{"formula": "(100) silicon with a 2×1 dimer reconstruction and every dimer atom singly F-terminated", "case": "etch step (*Si)2(*SiF)SiF + F2(g) → (*Si)2SiF2 + *SiF2 (F2 breaking the Si-Si dimer bond; doped with P; P in place of a subsurface Si, two bonds from the site), simulation cell of 1.18 nm²", "xc": "r2SCAN+rVV10", "remark": "a state is metallic, and so sensitive to the k-mesh; for very heavy doping, and the dopant's effect is uncertain by about 0.1 eV", "d(Si–F), shorter of the two new bonds, product [Å]": 1.58, "length of the new Si-F bond in the product, longer of two [Å]": 1.58}
{"formula": "BaF2(111)", "case": "reaction Ba* + 2 F* + Ga(NMe2)3(g) → Ba vacancy + BaF(NMe2)(g) + GaF(NMe2)2(g) at a top Ba atom (originally bonded to 7 F), 1.48 nm² cell", "xc": "ωB97M-V//r2SCAN+rVV10", "remark": "r2SCAN+rVV10 missed its lab check on which materials etch", "ΔE_overall per atom removed [eV]": 7.22}
{"formula": "m-O2Zr", "case": "defect pair of a F dopant on an O site and a Nb dopant on a Zr site, charge +1, spin 1/2, on the O site with 3 Zr at a mean 2.09 Å, about C1 symmetry, nucleus: Zr with 7 O at 2.05 to 2.29 Å, 3.37 Å from the atom with the most spin", "xc": "PBEsol on HSE06 geometries", "atomic spin population (Voronoi partitioning) [electrons]": 0.003}
{"formula": "InAl7N8", "sg": "Cm", "case": "Re on Al's site, an ordered alloy, on the 4b site with 4 N neighbours at a mean 1.90 Å", "xc": "r2SCAN", "Bader charge of the Re atom in charge state +4 [e]": 2.40, "Bader charge of the Re atom in charge state +3 [e]": 2.18, "Bader charge of the Re atom in charge state +2 [e]": 1.95, "Bader charge of the Re atom in charge state +1 [e]": 1.61, "Bader charge of the Re atom in charge state 0 [e]": 1.24, "Bader charge of the Re atom in charge state -1 [e]": 0.91}
{"formula": "amorphous Ga2O3", "case": "Ga atom (bonded to 4 O; 3.86 Å from the defect) at interstitial H (charge -1; as a hydroxyl; nearest metals Ga at 2.5 Å, Ga at 2.5 Å, Ga at 2.7 Å, Ga at 2.9 Å and Ga at 3.1 Å)", "xc": "HSE06 on r2SCAN geometries", "remark": "such values missed their lab check; a learned potential made the glass; metals trap two of the electrons; the sign means little, as η is near 1", "⁷¹Ga quadrupole coupling C_Q (eQV_zz/h) [MHz]": -16.3}
{"formula": "luzonite Ga3AlAs4", "sg": "P-43m", "case": "Mg on Ga's site, an ordered alloy", "xc": "HSE06", "remark": "not checked against measurements", "most positive thermodynamically stable charge state [e]": 0.00, "minimum stable charge q_min [e]": -1}
{"formula": "reaction Cu(hfac)(vtms)* → Cu(vtms)* + hfac* on Al-terminated θ-CuAl2(001) precovered with 5.5 C2H5 per nm²", "case": "1.83 nm² cell, hfac: hexafluoroacetylacetonate, vtms: vinyltrimethylsilane, SiC5H12", "xc": "RPBE//rev-vdW-DF2", "remark": "the surface itself rearranges; the layer rearranges into a higher form than its reference, and a lower one may exist; no saddle was found on the path; it binds differently on the clean surface", "difference in the proposed energy profile's maximum, precovered minus clean surface, with the gas phase as energy zero [eV]": 5.40}
{"formula": "a-In–Ga–Zn–O with cation ratio In:Ga:Zn = 1:3:6", "case": "O atom (bonded to 2 Ga and 1 Zn; 3.59 Å from the defect) at an O vacancy (charge 0; the missing O was bonded to 1 Ga and 3 Zn; nearest metals Ga at 1.6 Å, Zn at 1.6 Å, Zn at 2.1 Å, Zn at 2.4 Å and Ga at 3.4 Å)", "xc": "r2SCAN", "remark": "not checked against measurements; a learned potential made the glass; with the core hole its sign may differ", "initial-state O 1s binding energy relative to the average for oxygen in the defect-free film [eV]": -0.01, "ΔEB(O 1s, initial state) with respect to the same site in the defect-free cell [eV]": -0.01}
{"formula": "bilayer of HfSSe (S-Hf-Se from the bottom) on HfSSe (Se-Hf-S from the bottom) sliding from AcB CbA to AcB AcB stacking", "case": "stacking notation starts at the bottom, capitals mark anions", "xc": "LDA", "remark": "not checked against measurements; the LDA lacks long-range dispersion", "interlayer binding energy (in AcB AcB stacking) [meV/Å²]": 11.88}
{"formula": "SiH3CH3* → SiH2CH3* + H* on Cl-precovered Ni/Si-terminated NiSi(111) (6.9 Cl/nm²)", "case": "in-plane cell area 1.16 nm²", "xc": "harmonic transition-state theory on optB88-vdW//rev-vdW-DF2", "remark": "the same calculation in rev-vdW-DF2 missed its lab check on clean surfaces' barriers; the layer rearranges into a higher form than its reference, and a lower one may exist; the saddle has no imaginary mode on a rigid slab; the surface itself rearranges", "log10 of the backward rate constant in site⁻¹ s⁻¹ at 300 °C and unit coverages": 6.7}
{"formula": "β-CSi", "case": "Cu dopant on a Si site, 3C polytype, charge +1, spin 1, about C3v symmetry, nucleus: Cu with 4 C at 2.00 to 2.03 Å, part of the defect and with the most spin", "xc": "r2SCAN on HSE06 geometries", "remark": "transition-metal guests' couplings missed their lab check; much of the isotropic part may be the PAW potential's error; the orbital term is left out, and may be large", "isotropic ⁶³Cu HFCC [MHz]": -128}
{"formula": "elementary step CCHCHCCHC* → CCHCHC* + CHC* on RuAl(110) with mixed Al/Ru termination", "xc": "optB88-vdW//rev-vdW-DF2", "remark": "not checked against measurements", "ΔE_rxn (species adsorbed separately) [eV]": -0.10}
{"formula": "HfZrO4", "sg": "Pc", "case": "C on O's site next to interstitial H, on the O site with 2 Hf + 1 Zr neighbours at a mean 2.11 Å, net spin 1 μB at charge 0 and 0 μB at charge -1, in a metastable form at charge -1", "xc": "DD-r2SCAN + one-dimensional multiphonon theory with HSE06 coupling", "remark": "one charge is never the lowest (negative U); depends on where the coupling is taken; such values missed their lab check badly, and real capture can be far faster", "direct multiphonon electron capture cross-section at 300 K, charge state 0 [cm²]": 1.2e-23}
{"formula": "hydroxylated hexagonal La2O3(0001) surface with 10.0 OH/nm²", "case": "reaction O-H* + O-La(C5H5)2* → (O)2La(C5H5)* + CpH (later ligand exchange; following O-H* + LaCp3 → O-La(C5H5)2* + CpH; the grafted La is bonded to one O and two OH of the surface), A = 1.20 nm² per surface cell", "xc": "ωB97M-V//r2SCAN+rVV10", "remark": "not checked against measurements", "reaction energy to the separated products [eV]": 2.00, "E_rxn to the isolated products, best site sampled [eV]": 1.97, "E_rxn, adsorbed final state, no desorption [eV]": 1.21, "energy needed to release the adsorbed product into the gas phase [eV]": 0.79}
{"formula": "an N dangling bond (backed by three Ga) with added F near the interface of Si3N4 on the polar faces of GaN", "case": "1.1 Å into the GaN from interface 2, the N face, (000-1), of GaN against Si3N4", "xc": "HISS", "remark": "one site in one model; a lower structure may be missing; the passivant doesn't stay bonded at the defect; the defect moves or rebonds away from this site; its depth differs with its charge; the same calculation in HSE06 missed its lab check", "(-1/-2) charge transition level above the VBM of GaN [eV]": 2.17}
{"formula": "Si-Si bond cleavage in SiH(OSiH3)2-SiH3 (a cluster model of the native oxide on silicon) by NH2O⁻ in aqueous solution", "case": "3 additional explicit water molecules, 1 M etchant, associative mechanism", "xc": "r2SCAN-D4/SMD//B3LYP-D4", "remark": "this method missed its lab check", "ΔG‡ at 25 °C (maximum rise in G from the reactants or any prior minimum) [kJ mol⁻¹]": 30.9, "log10 of the reaction rate per bond in 1/s from the Eyring equation at 25 °C with 1 M etchant": 7.4}
{"formula": "alpha-Al2O3", "sg": "R-3c", "case": "Ca on Al's site next to La on Al's site, charge 0, spin 1/2, about C1 symmetry, nucleus: La with 10 O at 2.14 to 2.99 Å, part of the defect, 4.09 Å from the atom with the most spin", "xc": "HSE06", "remark": "the isotropic part lacks core polarization", "isotropic hyperfine constant a_iso of ¹³⁹La [MHz]": 59.0, "axial component T of the ¹³⁹La A-tensor (A∥ = a_iso + 2T) [MHz]": 55.3}
{"formula": "zinc-blende BN", "case": "defect pair of a Be dopant on a B site and a Mg dopant on a B site, charge -1, spin 1/2, about Cs symmetry, nucleus: Mg with 4 N at 1.82 to 1.85 Å, part of the defect, 1.85 Å from the atom with the most spin", "xc": "PBEsol on HSE06 geometries", "²⁵Mg nuclear quadrupole coupling constant [MHz]": 10.5, "atomic spin population (Voronoi partitioning) [electrons]": 0.029}
{"formula": "bare (110) face of In0.5Ga0.5As", "case": "surface Ga atom (bonded to 3 As, and to S of the adsorbate; 0.6 Å below the adsorbate-free surface's top heavy atom) beside intact adsorbed EtSH, adsorption density 0.69 nm⁻²", "xc": "PBEsol ΔSCF on r2SCAN+rVV10 geometries", "remark": "its lab check passed, but had no case like this; the alloy is an ordered stand-in", "Ga 2p3/2 relative binding energy (substrate line set to zero) [eV]": 0.06}
{"formula": "elementary step CHCCHCHCHC* → CHCCH* + CHCHC* on TiN(100) with mixed N/Ti termination", "xc": "harmonic transition-state theory on RPBE//rev-vdW-DF2", "log₁₀ of the forward rate constant kf (s⁻¹) at 200 °C": -2.8, "log₁₀ of the forward rate constant kf (s⁻¹) at 300 °C": 0.0, "log₁₀ of the forward rate constant kf (s⁻¹) at 400 °C": 2.0, "log10 of the backward rate constant in site⁻¹ s⁻¹ at 300 °C and unit coverages": 6.8}
{"formula": "amorphous Ga-Zn oxide (Ga:Zn = 1:1)", "case": "Ga atom (bonded to 5 O at 1.84 to 2.20 Å), defect-free, quenched sample 6", "xc": "r2SCAN with semicore states", "remark": "such values missed their lab check; a learned potential made the glass", "⁷¹Ga quadrupole coupling C_Q (eQV_zz/h) [MHz]": 24.2}
{"formula": "an O vacancy in amorphous In-Ga-Zn oxide (In:Ga:Zn = 1:1:4)", "case": "mean over sites", "xc": "DD-PBE0 + transition-state theory with r2SCAN prefactors", "remark": "a learned potential made the glass; not checked against measurements; in r2SCAN it would probably ionise first at most sites; a larger cell would probably lower r2SCAN's barrier at most sites", "log10(rate/s⁻¹) at T = 400 °C, vacancy migration by the lowest-barrier single hop, charge 0": -0.8}
{"formula": "α-cristobalite SiO2(101) with 4.9 single silanols per nm²", "case": "reaction O-Zr(MeCp)2(OMe)* + NH3 → O-Zr(MeCp)2(NH2)* + MeOH (co-reactant's ligand exchange; following O-H* + Zr(MeCp)2Me(OMe) → O-Zr(MeCp)2(OMe)* + CH4; the grafted Zr is bonded to one O of the surface), 1.63 nm² cell", "xc": "HSE06-D3(BJ)//r2SCAN+rVV10", "remark": "r2SCAN+rVV10 missed its lab check on barriers", "ΔE‡ relative to the adsorbed reactants [eV]": 0.68, "E(TS) − E(separated reactants) [eV]": 0.16, "barrier for the reverse step from an intermediate [eV]": 0.52, "overall barrier Eb (biggest climb from any state to a downstream state, up to and including desorption) [eV]": 1.24}
{"formula": "pre-reaction complex of the gas-phase protolysis Ta(CH3)3Cl2 + CH3C(O)OH → Ta(CH3C(O)O)(CH3)3Cl + HCl", "case": "in the singlet electronic state", "xc": "ωB97X-D3(BJ)", "r_H–Cl (bond formed during the reaction) [Å]": 2.13, "Mayer bond index of the H-Cl bond that the reaction creates": 0.13}